Computed values

With optB88-vdW//rev-vdW-DF2, we obtain for the reaction SiCl2I* → SiClI* + Cl* on Mo/Si-terminated tetragonal MoSi2(110) (remark: not checked against measurements) a reaction energy for separately adsorbed reactants and products of 0.03 eV. With vdW-DF2, we obtain for N adatom on a bare Cu(100) slab (0.99 adsorbates per nm²) a shortest N-Cu bond length between adsorbate and surface of 1.97 Å. With harmonic transition-state theory on rev-vdW-DF2, we obtain for the reaction tmeda* → CH3N(CH3)CH2CHN(CH3)CH3* + H* on Co(0001) (tmeda: tetramethylethylenediamine) (remark: this method missed its lab check on barriers) a base-10 logarithm of the forward reaction rate constant in s⁻¹ at 200 °C of 9.0, a base-10 logarithm of the forward reaction rate constant in s⁻¹ at 300 °C of 9.9, a base-10 logarithm of the forward reaction rate constant in s⁻¹ at 400 °C of 10.5, a log10 of the site-normalized backward rate constant in s⁻¹ at unit coverages, 300 °C of 6.6 and a common logarithm of the reaction probability per molecule striking the surface from the gas at 300 °C of 0.0. Calculations on P replacing Si at the coherent twin interface with (111) twin plane in silicon carbide (SiC) (#216) (rotation twin, q = +1) with r2SCAN meta-GGA (remark: not checked against measurements) yield a dopant segregation energy at the site closest to the fault plane, taken from the side of the polar fault with the lower dopant energy, negative values meaning segregation is favored of 0.141 eV and a minimum segregation energy over sites near the planar fault, for the side of the polar fault on which the defect has the lower energy, negative if bound to the fault of 0.003 eV.